r2SCAN+D3(BJ) predicts that Bi<sub>3</sub>InSe<sub>6</sub> (R-3m) (R-3m ordering, 0% unlike pairs) has a density of 7.193 g cm⁻³, an avg. NN distance r<sub>NN</sub> of 2.849 Å, a lattice parameter along the a axis of 4.091 Å and a c of 116.2 Å.